DFT results

## hexagonal AuNdSn (space group P6_3mc, No. 186)
r2SCAN meta-GGA results
colour parameter L*: 81
a* (CIELAB colour): -3
CIELAB yellow-blue coordinate b*: 9
C* (CIELAB color): 9

## tetragonal Hf4Ir5Y (space group P4/mmm, No. 123)
r2SCAN meta-GGA results
colour parameter L*: 69
a* (CIELAB colour): 3
CIELAB yellow-blue coordinate b*: 5
C* (CIELAB color): 6

## tetragonal CuPPd5 (space group P4/mmm, No. 123)
r2SCAN meta-GGA results
colour parameter L*: 78
a* (CIELAB colour): 1
CIELAB yellow-blue coordinate b*: 0.00
C* (CIELAB color): 1

## monoclinic CeNaPdSe3 (space group P2_1/m, No. 11)
r2SCAN+rVV10 results
colour parameter L*: 60
a* (CIELAB colour): 1
CIELAB yellow-blue coordinate b*: 4
C* (CIELAB color): 4

## tetragonal AgAl4La5 (space group P4/mmm, No. 123)
r2SCAN meta-GGA results
colour parameter L*: 81
a* (CIELAB colour): 4
CIELAB yellow-blue coordinate b*: -6
C* (CIELAB color): 7

## tetragonal Nb6TaW (space group P4/mmm, No. 123)
r2SCAN meta-GGA results
colour parameter L*: 78
a* (CIELAB colour): 1
CIELAB yellow-blue coordinate b*: -1
C* (CIELAB color): 2

## monoclinic Ca3Ga4Ni2 (space group C2/m, No. 12)
r2SCAN meta-GGA results
colour parameter L*: 79
a* (CIELAB colour): -1
CIELAB yellow-blue coordinate b*: 5
C* (CIELAB color): 5

## tetragonal CaGe2Y2 (space group P4/mbm, No. 127)
r2SCAN meta-GGA results
colour parameter L*: 73
a* (CIELAB colour): 3
CIELAB yellow-blue coordinate b*: 0.00
C* (CIELAB color): 3